Simulation summary

An In atom (bonded to 6 O; 3.88 Å from the defect) at an O vacancy holding two H (charge 0; as two H on metals; the missing O was bonded to 2 Ga and 1 Zn; nearest metals Zn at 1.8 Å, Ga at 2.0 Å, Ga at 2.2 Å, In at 3.6 Å and Zn at 3.7 Å) in amorphous InGaZnO4 quenched at 270 K/ps was studied in r²SCAN (remark: not checked against measurements; a learned potential made the glass; includes a lasting rearrangement of the glass; with the core hole its sign may differ), where its initial-state ΔBE(In 1s) vs. the In mean in the defect-free film equals 0.00 eV and its initial-state In 1s core-level binding energy shift relative to the same atom in the defect-free structure equals 0.04 eV.